## Ba4GeNI in I4mm
r2SCAN results
density: 5.05 g cm⁻³
energy above the lowest-energy combination of other phases: 64 meV atom⁻¹
cohesive energy Ec: 3.51 eV per atom
electronic density of states at the Fermi level N(EF): 0.12 per eV per atom

## IrAsS in Pmn21
r2SCAN results
density: 9.78 g cm⁻³
energy above the lowest-energy combination of other phases: 39 meV atom⁻¹
cohesive energy Ec: 4.96 eV per atom
experimental value: IrAsS (pyrite-type derivative): density = 10.23 g/cm³ (298 K, X-ray density)

## L12 Co₃Ti
PBE results
density: 7.96 g cm⁻³
energy above the lowest-energy combination of other phases: -23 meV atom⁻¹
cohesive energy Ec: 5.35 eV per atom
electronic density of states at the Fermi level N(EF): 1.09 per eV per atom

## CsZrIBr6 in P-1
r2SCAN+rVV10 results
density: 4.34 g cm⁻³
energy above the lowest-energy combination of other phases: 61 meV atom⁻¹
cohesive energy Ec: 3.26 eV per atom